{"formula": "elementary step *AlH(acac) → *AlH + *acac on the Al/Ru termination of RuAl(110)", "case": "acac: acetylacetonate", "xc": "rev-vdW-DF2", "remark": "this method puts whole depositions too far uphill", "reaction energy E_rxn, non-interacting separate adsorbates [eV]": 0.87}
{"formula": "reaction Ru(cymene)(chd)* + O* → Ru(cyclo[C(C(CH3)2)CHCHC(CH3)CHCH])(chd)* + OH* on Ru(10-11)", "case": "chd: 1,3-cyclohexadiene, cymene: p-cymene", "xc": "r2SCAN+rVV10//rev-vdW-DF2", "remark": "this method puts whole depositions too far uphill; an adsorbate's ring lies on the surface, and has nearly left its metal", "reaction energy E_rxn, non-interacting separate adsorbates [eV]": -3.34}
{"formula": "hydroxylated rutile-SnO2(110) carrying 4.7 terminal OH nm⁻² and 4.7 bridging OH nm⁻²", "case": "reaction O-ZnCl* + H2O → O-Zn(OH)* + HCl (co-reactant's ligand exchange; following O-H* + ZnCl2 → O-ZnCl* + HCl; the grafted Zn is bonded to one O and one OH of the surface), lateral cell area of 1.29 nm²", "xc": "rev-vdW-DF2//r2SCAN+rVV10", "remark": "not checked against measurements; other bonds change too; sensitive to the slab's thickness", "net reaction energy including product desorption, from separated reactants to separated products [eV]": 0.77}
{"formula": "H-terminated 4H-SiC(0001) (one H per surface Si atom)", "case": "etch step (*C)3SiH + Cl(g) → (*C)3Si• + HCl(g) (Cl• taking H), 0.98 nm² slab model", "xc": "HSE06-D3(BJ)//r2SCAN+rVV10", "remark": "not checked against measurements; on the hexagonally stacked one of this polytype's two terraces; without the halogen atom's spin-orbit coupling", "reaction energy ΔEr (free reactants → free products) [eV]": -0.58}
{"formula": "*SiF2 → *SiF + *F on the Co/Si-terminated CoSi2(110) facet", "xc": "rev-vdW-DF2", "remark": "not checked against measurements", "reaction energy E_rxn, non-interacting separate adsorbates [eV]": -0.14}
{"formula": "*SiCl2OCH(CH3)2 → *SiClOCH(CH3)2 + *Cl on the Si/Ti-terminated Ti5Si3(0001) facet", "xc": "optB88-vdW//rev-vdW-DF2", "remark": "not checked against measurements; the program warned about an electronic state", "reaction energy E_rxn, non-interacting separate adsorbates [eV]": -1.39}
{"formula": "hydroxylated α-cristobalite SiO2(101) with 4.9 single silanols per nm²", "case": "etch step (*O)3Si(OH) + HF(g) + NH3(g) → (*O)2SiF(OH) + *OH + NH3(g) (HF breaking the Si-O back bond, with NH3 as the proton's relay), A = 1.63 nm² per surface cell", "xc": "r2SCAN+rVV10", "remark": "not checked against measurements", "reaction energy ΔE = E(separated products) − E(separated reactants) [eV]": -0.08, "overall reaction energy at the most favorable site found, separated reactants to separated products [eV]": -0.53}
{"formula": "elementary step BH3(ad) → BH2(ad) + H(ad) on acac-modified Rh(211) (ligand density 1.7 nm⁻²)", "case": "1.78 nm² cell, acac: acetylacetonate", "xc": "RPBE//rev-vdW-DF2", "remark": "not checked against measurements; an adsorbed state may be short-lived", "reaction energy E_rxn, non-interacting separate adsorbates [eV]": -0.32}